Calculated properties

We ran DFT-r2SCAN on MgZr2C [P63/mmc] and found that its plasma energy ħω_p is 3.62 eV, its root-mean-square Fermi velocity is 3.66 ×10⁵ m/s, its bulk resistivity × electron mean free path is 15.9 ×10⁻¹⁶ Ω m², its ωp,min is 2.48 eV, its largest principal plasma frequency is 4.07 eV and its ρλ along the most favorable axis is 13.1 ×10⁻¹⁶ Ω m².